DFT results

Calculations on 1T-VSe2 in P-3m1 (+4.5% shear strain between [1-100] and [11-20]) with HISS yield a calculated band gap of 0.00 eV.
With mBEEF, we obtain for Ni3Sn-type LaAl3 in P63/mmc a calculated band gap of 0.00 eV.
With HSE, we obtain for HfIrCu in Cmcm (-1.6% biaxial strain in the (010) plane) a calculated band gap of 0.00 eV.
With evGW@r2SCAN, we obtain for Cs2Rb2AuBr3 in Cmmm a calculated band gap of 6.24 eV.
Calculations on PdSe2Br6 in P-1 (4 GPa) with M06-2X yield a calculated band gap of 4.28 eV.
With HSE06+D3, we obtain for Ca2In2Se5 in P-3m1 a calculated band gap of 1.03 eV.
Calculations on MgCdSi2Sb2As2 in C2 with HSE yield a calculated band gap of 1.17 eV.
Calculations on Rb2PoCl6 in Fm-3m with r2SCAN+SOC yield a calculated band gap of 2.45 eV.